Relaxed structures from a DFT study of an In vacancy near the interface of Al2O3 on In-terminated InP(001)

They can include metastable forms and reference structures, such as a clean host or a free molecule. Learned potentials proposed many of the starting structures, and made any amorphous part.

A periodic cell (Al58H2In55O98P48, net moment 1 μB), relaxed in r2SCAN:
261
Lattice="11.8136 0 0 0 11.8136 0 0.3338 0.4991 31.6408" pbc="T T T"
In 6.469 5.729 0.003
In 0.517 0.154 0.07
O 7.921 10.871 0.092
In 9.009 3.076 0.152
In 2.773 3.329 0.21
In 11.516 6.326 0.161
In 6.096 0.06 0.422
In 8.953 9.26 0.911
In 2.962 9.114 1.012
P 4.549 4.762 1.553
P 7.447 1.792 1.709
P 10.326 4.666 1.702
P 1.582 1.734 1.824
P 1.388 7.421 1.845
P 7.354 7.504 1.771
P 10.678 10.8 1.871
P 4.593 10.656 2.046
In 9.008 0.334 3.22
In 0.066 3.231 3.2
In 5.943 3.3 3.154
In 3.109 6.093 3.223
In 8.896 6.119 3.264
In 0.092 9.132 3.322
In 3.026 0.36 3.394
In 6.027 9.012 3.383
P 1.607 4.651 4.717
P 10.419 7.604 4.733
P 7.559 10.59 4.708
P 4.602 1.799 4.76
P 10.43 1.797 4.757
P 7.441 4.657 4.753
P 4.474 7.597 4.795
P 1.608 10.579 4.799
In 0.094 0.275 6.208
In 6.07 0.257 6.203
In 3.08 3.212 6.245
In 8.962 3.232 6.245
In 6.008 6.145 6.245
In 0.149 6.173 6.201
In 8.998 9.116 6.23
In 3.066 9.121 6.285
P 1.601 1.717 7.699
P 7.541 1.711 7.727
P 4.559 4.669 7.74
P 10.489 4.692 7.689
P 7.503 7.64 7.693
P 4.575 10.606 7.703
P 10.47 10.595 7.714
P 1.579 7.661 7.751
In 3.065 0.234 9.188
In 9.025 0.248 9.226
In 0.15 3.212 9.183
In 6.08 3.204 9.199
In 3.076 6.158 9.184
In 9.02 6.179 9.154
In 6.043 9.123 9.179
In 0.124 9.169 9.251
P 4.597 1.684 10.622
P 4.574 7.625 10.645
P 10.516 1.739 10.7
P 1.602 4.701 10.667
P 7.604 4.679 10.654
P 10.472 7.63 10.678
P 7.539 10.562 10.672
P 1.56 10.689 10.774
In 3.179 3.228 12.032
In 6.084 0.248 12.136
In 6.143 6.196 12.09
In 3.02 9.051 12.085
In 9.103 3.245 12.203
In 11.886 6.116 12.188
In 9.009 9.097 12.166
In 11.925 0.397 12.371
P 4.694 4.65 13.475
P 4.549 10.498 13.479
P 7.577 1.735 13.576
P 1.582 7.593 13.638
P 7.62 7.555 13.682
P 10.413 10.579 13.698
P 1.774 2.039 13.813
P 10.69 4.53 13.78
In 2.896 5.749 14.872
In 6.064 3.176 15.031
In 5.936 8.989 14.99
In 3.158 12.004 14.95
In 9.043 5.903 15.138
In 11.903 9.063 15.122
In 8.933 0.277 15.194
P 1.296 3.612 15.384
P 4.793 1.442 16.426
P 4.479 7.325 16.379
P 1.498 10.738 16.433
P 7.186 10.69 16.442
P 10.465 1.723 16.549
P 7.487 4.537 16.66
P 10.476 7.444 16.683
In 2.946 8.951 17.44
In 2.956 2.741 17.502
In 8.769 9.102 17.523
In 6.299 6.384 17.928
In 11.959 0.476 18.137
In 8.91 2.877 18.14
O 1.387 7.9 18.403
In 6.042 0.303 18.482
O 7.253 8.074 18.588
O 1.41 2.06 18.716
In 11.777 6.421 18.673
O 4.257 3.302 19.072
O 7.755 1.349 19.151
H 9.551 4.036 19.278
O 2.702 10.057 19.289
O 8.589 10.197 19.351
O 3.33 6.018 19.629
O 4.246 0.653 19.722
Al 1.279 9.038 19.742
O 0.587 4.68 19.812
O 5.611 10.238 19.824
Al 4.497 4.797 19.923
O 6.006 5.768 19.936
Al 7.099 9.26 19.912
O 11.365 9.308 20.012
O 11.511 11.762 20.12
Al 1.026 2.974 20.154
Al 10.046 10.661 20.327
Al 3.941 10.817 20.311
Al 4.272 2.216 20.688
O 11.523 6.915 20.72
Al 7.89 1.407 20.948
O 11.342 2.493 20.967
O 6.162 2.166 21.078
Al 3.005 6.793 21.11
O 2.135 8.29 21.11
O 2.474 2.942 21.18
O 9.466 0.452 21.329
Al 0.353 5.461 21.404
O 7.089 8.197 21.375
O 4.647 3.994 21.522
Al 6.11 6.679 21.501
Al 10.871 8.371 21.564
O 9.48 9.568 21.626
O 8.445 3.05 21.683
Al 11.312 0.812 21.796
O 3.116 10.616 21.972
Al 10.17 3.245 22.114
Al 6.602 3.661 22.083
O 2.019 5.626 22.09
O 4.452 6.9 22.117
O 7.223 11.948 22.124
O 4.179 1.164 22.303
O 10.83 4.87 22.409
O 1.175 0.887 22.541
O 6.823 5.421 22.537
Al 2.981 4.056 22.553
Al 2.084 9.235 22.629
O 9.774 7.407 22.681
Al 8.368 8.566 22.695
O 0.265 9.062 22.709
Al 5.857 1.061 22.78
Al 8.875 11.507 23.003
Al 2.782 12.106 22.986
O 10.769 11.466 23.223
O 10.901 2.27 23.409
O 6.394 2.666 23.536
O 1.531 3.712 23.745
Al 10.156 6.017 23.661
O 4.07 4.727 23.835
O 2.809 8.085 23.788
Al 0.969 2.023 23.943
O 8.448 9.982 23.869
Al 3.742 6.544 23.955
O 7.514 7.697 24.035
Al 11.708 10.24 24.003
O 8.724 1.118 24.134
Al 7.126 6.002 24.236
O 1.733 10.332 24.24
O 8.834 5.183 24.439
O 2.721 1.214 24.529
O 6.045 0.428 24.562
O 11.644 6.344 24.59
Al 7.218 1.741 24.775
Al 1.103 5.081 24.866
O 5.233 6.819 24.853
Al 10.201 1.622 25.075
Al 8.1 8.947 25.299
Al 2.339 8.964 25.257
O 11.991 1.414 25.396
Al 4.942 4.542 25.37
O 6.685 4.742 25.406
O 2.546 5.923 25.375
O 10.927 9.56 25.42
O 6.289 9.558 25.583
O 9.379 7.579 25.753
Al 8.42 4.12 25.891
Al 11.297 7.758 25.873
Al 3.627 1.376 26.048
O 10.125 3.307 25.961
Al 5.348 8.147 26.044
Al 6.01 11.238 26.036
O 4.534 2.95 26.114
O 7.729 2.488 26.231
O 0.972 4.258 26.446
O 1.181 8.304 26.383
O 3.671 8.727 26.367
O 9.661 0.455 26.465
O 4.5 11.795 26.731
O 8.527 9.714 26.902
Al 10.203 10.516 26.888
Al 0.693 0.965 26.983
O 4.44 5.308 27.007
Al 2.561 5.064 27.14
Al 11.337 3.576 27.234
O 11.037 6.52 27.194
Al 9.271 6.634 27.236
O 6.508 7.441 27.238
O 12.009 11.165 27.235
O 2.334 1.423 27.297
O 8.586 5.037 27.431
O 6.877 12.071 27.39
Al 8.364 1.278 27.571
Al 2.547 8.067 27.754
Al 4.766 3.625 27.881
O 11.484 1.981 28.034
O 1.874 6.405 28.103
Al 5.506 6.31 28.263
Al 7.609 8.851 28.259
O 3.022 3.77 28.363
O 10.766 9.419 28.416
Al 5.346 12.139 28.527
O 4.846 2.051 28.606
O 6.113 4.61 28.64
Al 12.033 6.118 28.554
O 4.106 7.524 28.551
O 6.039 9.678 28.622
O 8.521 2.664 28.743
O 8.798 7.467 28.661
O 11.626 4.415 28.815
Al 0.367 10.358 28.77
Al 3.027 1.899 28.926
Al 7.843 4.243 28.907
O 1.957 9.509 28.86
O 9.189 12.11 29.009
O 3.649 11.927 29.329
Al 10.631 1.214 29.417
Al 5.132 8.542 29.57
Al 9.975 8.397 29.676
O 11.424 7.094 29.806
O 8.434 9.534 29.768
O 6.092 7.086 29.924
O 11.769 11.705 29.901
Al 2.986 10.489 29.974
Al 8.027 11.208 29.985
O 6.425 12.021 30.012
O 1.718 2.141 30.144
Al 0.555 3.492 30.167
O 8.114 4.833 30.608
O 10.897 2.481 30.722
O 4.14 9.363 30.716
H 4.29 3.039 30.84
O 1.28 4.742 31.178
O 10.388 8.48 31.42
O 2.105 10.843 31.447

A periodic cell (Al58H2In55O98P48, charge +1), relaxed in r2SCAN:
261
Lattice="11.8136 0 0 0 11.8136 0 0.3338 0.4991 31.6408" pbc="T T T"
In 0.517 0.129 0.063
In 8.986 3.041 0.142
O 7.901 10.838 0.105
In 2.758 3.289 0.222
In 11.501 6.277 0.161
In 6.07 0.018 0.428
In 8.923 9.214 0.908
In 2.941 9.066 0.99
P 4.533 4.724 1.565
P 7.428 1.75 1.713
P 10.3 4.619 1.711
P 1.566 1.682 1.838
P 1.368 7.38 1.848
P 7.327 7.46 1.788
P 10.662 10.75 1.869
P 4.566 10.601 2.051
In 8.983 0.276 3.213
In 5.917 3.247 3.159
In 11.84 3.164 3.2
In 3.076 6.043 3.228
In 8.86 6.06 3.273
In 0.06 9.075 3.325
In 2.991 0.284 3.41
In 5.987 8.955 3.394
P 1.572 4.582 4.716
P 10.389 7.539 4.749
P 7.529 10.532 4.714
P 4.567 1.739 4.77
P 10.395 1.728 4.779
P 7.405 4.599 4.78
P 4.441 7.534 4.82
P 1.577 10.495 4.835
In 6.027 0.183 6.198
In 11.869 0.195 6.221
In 3.043 3.153 6.248
In 0.098 6.072 6.199
In 8.951 9.043 6.231
In 8.92 3.162 6.262
In 5.96 6.077 6.273
In 3.016 9.016 6.33
P 1.55 1.667 7.709
P 7.471 1.657 7.745
P 10.431 4.627 7.738
P 7.465 7.571 7.723
P 4.539 10.53 7.715
P 10.434 10.499 7.739
P 4.509 4.597 7.782
P 1.564 7.471 7.791
In 3.073 0.227 9.159
In 8.941 0.164 9.189
In 6.021 3.147 9.248
In 0.117 3.159 9.204
In 8.954 6.112 9.204
In 5.98 9.031 9.197
In 11.875 8.963 9.2
In 3.011 5.968 9.324
P 1.593 10.493 10.615
P 4.522 1.67 10.68
P 10.426 1.695 10.696
P 7.523 4.643 10.738
P 4.516 7.528 10.687
P 7.491 10.483 10.673
P 10.445 7.497 10.771
P 1.579 4.437 10.879
In 11.685 11.73 11.936
In 3.03 9.006 12.122
In 6.018 11.996 12.095
In 8.996 3.17 12.236
In 5.973 6.076 12.207
In 8.905 8.987 12.172
In 11.929 6.005 12.274
In 2.97 2.792 12.419
P 4.441 10.574 13.503
P 7.398 1.784 13.59
P 4.41 4.601 13.622
P 7.473 7.55 13.715
P 1.489 7.654 13.662
P 10.302 10.559 13.681
P 10.496 4.541 13.942
In 2.931 0.616 14.505
In 5.966 9.212 14.992
In 8.945 0.456 15.074
In 5.899 3.208 15.138
In 2.911 6.074 15.054
In 11.787 9.088 15.172
P 11.814 3.241 15.259
In 8.928 6.089 15.292
P 1.43 10.969 16.18
P 4.53 1.458 16.369
P 4.497 7.632 16.427
P 7.301 10.871 16.448
P 1.278 4.638 16.539
P 10.45 1.992 16.595
P 7.338 4.642 16.701
P 10.463 7.532 16.775
In 2.893 9.282 17.349
In 2.979 2.938 17.607
In 8.776 9.193 17.552
In 6.204 6.532 17.97
In 0.325 0.503 18.108
In 8.78 3.146 18.242
O 1.441 8.042 18.274
In 6.015 0.404 18.442
In 0.37 6.261 18.487
O 7.228 8.189 18.574
O 1.479 2.07 18.779
O 7.779 1.465 19.11
O 4.37 3.357 19.097
O 2.605 10.236 19.243
H 9.592 4.212 19.331
O 8.554 10.303 19.358
O 3.316 6.021 19.625
O 4.265 0.73 19.704
Al 1.279 9.057 19.699
O 5.571 10.3 19.783
O 0.652 4.641 19.882
Al 7.074 9.35 19.921
Al 4.534 4.849 19.965
O 6.011 5.857 19.951
O 11.388 9.396 19.981
O 11.446 11.863 19.997
Al 1.065 2.961 20.227
Al 10.048 10.705 20.302
Al 3.913 10.895 20.282
O 11.664 6.976 20.59
Al 4.32 2.262 20.716
Al 7.915 1.445 20.938
O 11.348 2.511 20.981
O 2.219 8.358 21.041
O 6.198 2.198 21.078
Al 3.024 6.829 21.112
O 2.541 2.957 21.206
O 9.481 0.481 21.321
Al 0.376 5.526 21.382
O 7.093 8.267 21.368
O 4.694 4.031 21.547
Al 6.138 6.74 21.527
Al 10.912 8.378 21.479
O 9.51 9.578 21.579
O 8.475 3.086 21.674
Al 11.312 0.845 21.784
O 3.117 10.665 21.938
Al 10.198 3.291 22.126
Al 6.63 3.693 22.099
O 2.045 5.671 22.102
O 4.472 6.92 22.111
O 7.247 11.968 22.101
O 4.217 1.173 22.3
O 10.857 4.921 22.385
O 1.188 0.926 22.511
O 6.851 5.457 22.532
Al 2.999 4.095 22.572
O 9.814 7.416 22.608
Al 2.111 9.266 22.591
Al 8.416 8.592 22.661
O 0.295 9.071 22.653
Al 5.89 1.07 22.786
Al 8.898 11.533 22.993
Al 2.795 12.138 22.97
O 10.797 11.478 23.178
O 10.915 2.306 23.419
O 6.424 2.68 23.539
Al 10.173 6.055 23.644
O 1.546 3.74 23.74
O 4.094 4.75 23.848
O 2.832 8.114 23.756
O 8.49 10.001 23.844
Al 0.979 2.049 23.938
Al 3.764 6.571 23.965
O 7.565 7.718 24.002
Al 11.724 10.239 23.958
O 8.751 1.132 24.131
Al 7.142 6.035 24.237
O 1.746 10.353 24.203
O 8.86 5.206 24.427
O 2.732 1.237 24.515
O 6.079 0.438 24.556
O 11.661 6.375 24.577
Al 7.245 1.753 24.779
O 5.274 6.863 24.828
Al 1.117 5.114 24.858
Al 10.218 1.649 25.084
Al 2.358 8.99 25.227
Al 8.131 8.967 25.277
O 12.008 1.426 25.389
Al 4.975 4.522 25.363
O 6.711 4.759 25.395
O 2.559 5.962 25.364
O 10.949 9.578 25.391
O 6.324 9.576 25.569
O 9.404 7.595 25.736
Al 8.447 4.14 25.881
Al 11.322 7.778 25.862
Al 3.639 1.38 26.041
O 10.149 3.329 25.96
Al 5.373 8.174 26.037
Al 6.033 11.25 26.034
O 4.564 2.941 26.109
O 7.756 2.506 26.229
O 3.692 8.753 26.337
O 0.993 4.282 26.435
O 1.204 8.329 26.361
O 9.679 0.474 26.468
O 4.517 11.801 26.722
O 8.554 9.729 26.886
Al 10.227 10.528 26.873
Al 0.708 0.976 26.977
O 4.461 5.31 26.98
Al 2.582 5.081 27.128
Al 11.364 3.595 27.231
O 11.062 6.54 27.184
Al 9.295 6.648 27.222
O 6.535 7.453 27.223
O 12.022 11.175 27.226
O 2.349 1.431 27.292
O 8.608 5.053 27.424
O 6.891 12.088 27.389
Al 8.38 1.291 27.575
Al 2.569 8.086 27.726
Al 4.782 3.631 27.875
O 11.504 1.996 28.031
O 1.899 6.425 28.088
Al 5.529 6.318 28.239
Al 7.638 8.862 28.245
O 3.04 3.784 28.353
O 10.787 9.42 28.408
Al 12.06 6.136 28.544
O 4.134 7.54 28.512
Al 5.359 12.151 28.525
O 4.858 2.06 28.608
O 6.13 4.619 28.621
O 8.819 7.474 28.649
O 6.067 9.682 28.615
O 8.542 2.678 28.743
O 11.65 4.431 28.813
O 1.98 9.519 28.838
Al 0.387 10.361 28.757
Al 3.039 1.909 28.924
Al 7.86 4.255 28.896
O 9.194 12.122 29.018
O 3.662 11.935 29.327
Al 10.643 1.219 29.407
Al 5.152 8.544 29.555
Al 9.994 8.394 29.671
O 11.463 7.11 29.803
O 8.459 9.54 29.759
O 6.096 7.078 29.918
O 11.782 11.707 29.889
Al 3.003 10.49 29.962
Al 8.035 11.208 29.988
O 6.432 12.022 30.013
O 1.729 2.151 30.145
Al 0.554 3.492 30.166
O 8.109 4.824 30.609
O 10.9 2.478 30.718
O 4.153 9.357 30.703
H 4.288 3.005 30.86
O 1.27 4.728 31.204
O 10.351 8.419 31.431
O 2.106 10.821 31.432
In 6.784 6.205 31.637

A periodic cell (Al58H2In55O98P48, charge +1), relaxed in r2SCAN:
261
Lattice="11.8136 0 0 0 11.8136 0 0.3338 0.4991 31.6408" pbc="T T T"
In 6.448 5.715 0.004
In 0.504 0.151 0.061
In 8.979 3.05 0.148
O 7.875 10.851 0.102
In 2.74 3.311 0.23
In 11.484 6.295 0.17
In 6.048 0.043 0.414
In 8.906 9.232 0.902
In 2.923 9.097 0.999
P 4.491 4.776 1.559
P 7.383 1.79 1.706
P 10.251 4.662 1.717
P 1.51 1.732 1.841
P 7.282 7.506 1.782
P 1.326 7.432 1.855
P 10.619 10.798 1.861
P 4.526 10.662 2.051
In 5.863 3.294 3.149
In 8.935 0.323 3.207
In 11.785 3.22 3.207
In 3.03 6.095 3.229
In 8.804 6.112 3.276
In 11.828 9.136 3.326
In 2.942 0.346 3.405
In 5.942 9.01 3.389
P 1.5 4.658 4.716
P 10.319 7.614 4.739
P 7.459 10.609 4.714
P 4.496 1.815 4.772
P 10.314 1.803 4.779
P 7.314 4.675 4.779
P 4.369 7.614 4.815
P 1.506 10.589 4.831
In 5.95 0.26 6.201
In 11.796 0.291 6.224
In 2.952 3.22 6.243
In 11.844 6.168 6.196
In 8.881 9.122 6.222
In 8.822 3.238 6.254
In 5.861 6.149 6.281
In 2.95 9.122 6.315
P 1.477 1.749 7.735
P 10.348 4.707 7.702
P 7.366 7.668 7.701
P 4.448 10.635 7.731
P 10.346 10.604 7.723
P 7.358 1.755 7.759
P 4.341 4.715 7.792
P 1.446 7.648 7.769
In 8.902 6.234 9.143
In 2.95 0.275 9.216
In 8.859 0.253 9.176
In 5.822 3.214 9.211
In 11.84 3.265 9.194
In 5.892 9.128 9.194
In 11.802 9.148 9.244
In 2.835 6.154 9.309
P 7.355 4.779 10.607
P 10.41 1.719 10.674
P 4.422 7.627 10.678
P 10.331 7.654 10.703
P 7.364 10.629 10.665
P 1.457 10.655 10.74
P 4.346 1.777 10.763
P 1.268 4.764 10.86
In 8.675 3.072 11.846
In 5.905 0.282 12.147
In 2.892 9.056 12.12
In 8.822 9.128 12.109
In 2.835 3.29 12.212
In 5.922 6.213 12.195
In 11.797 0.272 12.298
In 11.422 6.101 12.48
P 4.431 10.53 13.523
P 7.473 1.777 13.605
P 4.47 4.652 13.616
P 1.437 7.575 13.643
P 7.498 7.596 13.656
P 10.331 10.512 13.663
P 1.373 1.873 13.884
In 9.297 6.013 14.772
In 3.066 0.258 14.993
In 2.908 6.042 15.05
In 5.994 9.153 15.011
In 9.012 0.345 15.079
In 5.997 3.242 15.104
In 11.81 9.021 15.167
P 11.848 3.115 15.258
P 4.731 1.484 16.448
P 4.637 7.444 16.434
P 1.507 10.659 16.407
P 1.413 4.437 16.513
P 7.693 4.604 16.454
P 7.347 10.799 16.463
P 10.7 1.683 16.609
P 10.489 7.394 16.684
In 3.032 8.978 17.479
In 8.853 9.1 17.519
In 3.072 2.857 17.655
In 6.486 6.354 17.901
In 8.96 2.998 18.102
In 0.494 0.294 18.253
O 1.493 7.837 18.34
In 0.323 6.126 18.439
In 6.095 0.35 18.477
O 7.304 8.108 18.547
O 1.552 1.976 18.801
O 7.87 1.425 19.086
O 4.466 3.284 19.119
H 9.724 4.083 19.218
O 2.663 10.082 19.285
O 8.628 10.227 19.335
O 3.409 5.956 19.625
O 4.303 0.65 19.714
Al 1.29 8.91 19.718
O 5.634 10.232 19.774
O 0.707 4.578 19.868
O 6.122 5.772 19.908
Al 7.141 9.277 19.89
O 11.398 9.299 19.932
Al 4.628 4.792 19.956
O 11.568 11.742 20.133
Al 1.121 2.895 20.23
Al 10.1 10.642 20.317
Al 3.964 10.81 20.292
O 11.689 6.911 20.589
Al 4.379 2.2 20.722
Al 7.98 1.408 20.922
O 11.401 2.451 20.976
O 6.256 2.137 21.059
Al 3.089 6.761 21.101
O 2.244 8.269 21.073
O 2.599 2.908 21.207
O 9.529 0.432 21.31
O 7.154 8.205 21.342
Al 0.434 5.472 21.369
O 4.763 3.982 21.548
Al 6.204 6.679 21.492
Al 10.936 8.311 21.474
O 9.555 9.526 21.587
O 8.53 3.047 21.655
Al 11.364 0.791 21.815
O 3.165 10.61 21.952
Al 10.25 3.24 22.113
Al 6.682 3.644 22.082
O 2.101 5.613 22.091
O 4.541 6.877 22.093
O 7.299 11.923 22.092
O 4.271 1.126 22.307
O 10.914 4.868 22.377
O 1.238 0.884 22.534
O 6.911 5.409 22.516
Al 3.053 4.046 22.572
O 9.838 7.36 22.608
O 0.32 9.032 22.639
Al 2.141 9.217 22.593
Al 8.447 8.547 22.661
Al 5.946 1.022 22.783
Al 8.932 11.496 22.994
Al 2.845 12.095 22.979
O 10.825 11.44 23.201
O 10.958 2.259 23.413
O 6.478 2.636 23.522
Al 10.219 5.997 23.63
O 1.59 3.701 23.743
O 4.133 4.721 23.841
O 2.868 8.071 23.758
O 8.514 9.96 23.838
Al 3.796 6.534 23.949
Al 1.03 2.009 23.951
O 7.575 7.682 23.995
Al 11.751 10.191 23.959
O 8.787 1.099 24.129
Al 7.199 5.987 24.217
O 1.77 10.302 24.202
O 8.9 5.165 24.419
O 2.774 1.207 24.521
O 6.122 0.402 24.556
O 11.689 6.336 24.579
Al 7.283 1.722 24.778
O 5.284 6.812 24.848
Al 1.151 5.075 24.858
Al 10.252 1.619 25.084
Al 2.382 8.944 25.229
Al 8.142 8.937 25.274
O 12.039 1.406 25.399
Al 4.998 4.557 25.38
O 6.744 4.739 25.392
O 2.591 5.923 25.365
O 10.969 9.543 25.394
O 6.333 9.548 25.565
O 9.411 7.57 25.737
Al 8.474 4.114 25.885
Al 11.336 7.746 25.861
O 10.173 3.304 25.957
Al 5.385 8.143 26.036
Al 6.054 11.226 26.039
Al 3.665 1.385 26.051
O 4.577 2.958 26.116
O 7.779 2.483 26.228
O 3.708 8.725 26.348
O 1.013 4.261 26.442
O 1.221 8.297 26.361
O 9.699 0.453 26.473
O 4.54 11.8 26.723
O 8.562 9.71 26.88
Al 10.241 10.506 26.87
Al 0.726 0.961 26.99
O 4.476 5.317 27.007
Al 2.595 5.072 27.137
Al 11.38 3.581 27.232
O 11.07 6.526 27.191
Al 9.304 6.636 27.229
O 6.538 7.445 27.24
O 12.04 11.157 27.228
O 2.366 1.433 27.295
O 8.626 5.036 27.425
O 6.908 12.071 27.392
Al 8.394 1.276 27.577
Al 2.576 8.074 27.741
Al 4.796 3.632 27.884
O 11.515 1.984 28.037
O 1.904 6.413 28.097
Al 7.636 8.854 28.243
Al 5.532 6.319 28.265
O 3.053 3.783 28.368
O 10.788 9.418 28.414
O 4.131 7.537 28.544
Al 5.36 12.147 28.516
O 4.867 2.058 28.61
O 6.142 4.617 28.638
Al 12.064 6.13 28.556
O 6.065 9.683 28.617
O 8.555 2.671 28.745
O 8.821 7.468 28.651
O 11.651 4.424 28.812
O 1.98 9.513 28.848
Al 0.388 10.358 28.767
Al 3.046 1.913 28.93
Al 7.871 4.25 28.9
O 9.192 12.117 29.025
O 3.661 11.937 29.324
Al 10.636 1.221 29.409
Al 5.152 8.553 29.569
Al 9.988 8.396 29.673
O 11.456 7.11 29.808
O 8.453 9.539 29.758
O 6.104 7.091 29.928
O 11.777 11.71 29.891
Al 3 10.497 29.965
Al 8.021 11.207 29.985
O 6.421 12.023 30.007
O 1.73 2.159 30.149
Al 0.549 3.495 30.172
O 8.111 4.833 30.611
O 10.895 2.481 30.725
O 4.153 9.373 30.718
H 4.283 2.996 30.902
O 1.251 4.743 31.203
O 10.34 8.432 31.434
O 2.095 10.844 31.428
